Computed values

| formula | space group | functional | remark | result |
|---|---|---|---|---|
| Cr2GaB | P63/mmc | PBEsol | - | C33 308.3 GPa; C44 169.7 GPa; ν (Hill average) 0.242; longitudinal wave velocity of the polycrystalline aggregate 7.140 km s⁻¹; S-wave velocity of the polycrystalline material 4.163 km s⁻¹; θD^el 616.2 K |
| Au3Pt | Pmmm | TPSS | - | mean atomic volume 16.9 Å^3/atom |
| VW3GeSi7 | P4mm | PET-MAD-S 1.6 (machine-learned potential) | without LO-TO splitting | highest optical phonon frequency at Γ 450 cm⁻¹ |
| Al4AsP3 | P3m1 | PBEsol | - | incompressibility 83 GPa |